First-principles data

* La2W4SiGe3C2 (I4mm): PET-MAD-S 1.6 (machine-learned potential) V/N 16.7 Å³ per atom
* Ge2STe (R3m), at 2 GPa: r²SCAN+rVV10 a 3.950 Å, c lattice constant 20.07 Å, mass per unit volume 5.602 g/cc, mean NN distance 2.663 Å, distance from tellurium to the closest atom in its first coordination shell 2.765 Å, longest Te–neighbour distance in the first coordination sphere 2.765 Å
* Ba2SrW2O9 (R-3m), +3.38% shear strain between [1-100] and [0001]: SCAN0 theoretical direct gap E_g,dir 5.134 eV
* AsScSeTe2 (R-3m): optB88-vdW harmonic mean of the directional hole effective masses 0.195 m0